Simulation summary

r2SCAN+rVV10 gives Nb3Te2 (#139) an energy of formation of -0.41 eV/atom.